* rhombohedral intermetallic LaRh3 in R-3m: r²SCAN dν/dP of the highest-wavenumber mode 3.8 cm-1/GPa, mode Grüneisen parameter γ of the highest optical phonon 2.31, lowest Grüneisen parameter among modes from 50 cm-1 upward -1.1, bulk modulus (K) 157 GPa